Simulation summary

When SnTeSe4 in C2/m is calculated with sX-LDA, the calculated band gap is 0.5 eV. We ran PBEsol on NbIrSi in F-43m and found that its formation energy is -0.7 eV/atom. When GaLaSe2 in P21 is calculated with HSE06, the shortest distance from Ga to its first shell of neighbours is 2.496 Å and the longest distance from Ga to its first shell of neighbours is 3.288 Å. When Cu2GaBTe4 in I-4 is calculated with PET-MAD-S 1.6 (machine-learned potential), the volume is 24 Å³/atom. When PdCsBr3 in C2/m (biaxial ε_∥ = +4.5%, (100) plane) is calculated with MVS, the calculated smallest direct gap is 1.357 eV. When Ga2RuCa in P4/mmm is calculated with r2SCAN, the volume is 18 Å³/atom. We ran r2SCAN on Hg2Mg2SSe3 in P3m1 (biaxial ε_∥ = -2%, (10-10) plane) and found that its energy relative to the unstrained cell is 4.707 meV/atom and its mean in-plane stress, positive in tension is -1.391 GPa. We ran PBEsol on chalcopyrite cadmium germanium phosphide in I-42d and found that its lowest optical phonon at the zone centre (negative if imaginary) is 60.11 cm⁻¹, its mean lattice thermal conductivity at 300 K is 13.90 W/(m K), its lattice thermal conductivity across the c axis at 300 K is 13.95 W/(m K), its lattice thermal conductivity along the c axis at 300 K is 13.79 W/(m K) and its mean lattice thermal conductivity at 300 K with a single isotope of each element is 14.51 W/(m K). In the lab, CdGeP2 (I-42d) shows a thermal conductivity of 11 W/(m K) (298 K) and a thermal conductivity of 0.11 W/(cm K) (polycrystal, 298.2 K, n-type, stoichiometric). We ran r2SCAN on NbV4Ge in Cmmm and found that its volume is 14 Å³/atom. We ran r2SCAN on stannite-type SnHgCu2Te4 (biaxial ε_∥ = +1.5%, (001) plane) and found that its energy relative to the unstrained cell is 2.264 meV/atom and its mean in-plane stress, positive in tension is 0.789 GPa. We ran MACE-MPA-0 (machine-learned potential) on AgCuTi4 in P4/mmm and found that its lowest optical phonon at the zone centre (negative if imaginary) is 79.14 cm⁻¹. We ran GW (G0W0 from r2SCAN) on Zn5MgS3Se3 in P3m1 and found that its calculated smallest direct gap is 3.083 eV. We ran B3PW91 on InSbV2O8 in P2 (on the lattice of BiSbV2O8) and found that its calculated smallest direct gap is 4.030 eV. We ran CAM-B3LYP+SOC on Al2BiLaO6 in R3 (+3% biaxial strain parallel to (0001), zero out-of-plane strain) and found that its calculated band gap is 6.9 eV. When ZnSrCaN2 in I4mm is calculated with PET-OMat-S (machine-learned potential), the bulk modulus is 71 GPa. We ran PET-MAD-S 1.6+D3(BJ) (machine-learned potential) on Zn3Cd3SeTe5 in P3m1 (uniaxial strain ∥ [0001]: +2%) and found that its lowest optical phonon at the zone centre (negative if imaginary) is 21.00 cm⁻¹. We ran r2SCAN on Ta3C2 in R-3c and found that its formation energy is -0.7 eV/atom. We ran PBEsol on Fe2Pt in Fd-3m and found that its magnetic moment is 1.7 μB/atom. We ran PBEsol on Ag5H3F2 in C2/m and found that its formation energy is -0.3 eV/atom. When CsCl2 in I4/mmm (uniaxial strain ∥ [100]: -0.5%) is calculated with PBEsol, the static dielectric constant is 9. When HgCd2STe2 in I-4m2 is calculated with r2SCAN, the hole mass (harmonic mean over directions) is 0.117 m_e. We ran BEEF-vdW on Al2TiRu3 in P-3m1 and found that its longitudinal speed of sound in a polycrystal is 6.544 km/s, its transverse speed of sound in a polycrystal is 3.610 km/s and its elastic Debye temperature is 497.2 K. We ran HSE06+BSE on magnesium cyanamide (MgCN2) in R-3m (biaxial ε_∥ = +2.25%, (0001) plane) and found that its binding energy of the lowest direct exciton is 1.191 eV and its refractive index at 589 nm with excitons is 1.923. We ran MACE-MPA-0 (machine-learned potential) on Al3CuNiPt in P3m1 (uniaxial ε_[1-100] = +2.4%, ε_⊥ = 0) and found that its energy relative to the unstrained cell is 5.213 meV/atom and its uniaxial stress, positive in tension is 5.022 GPa.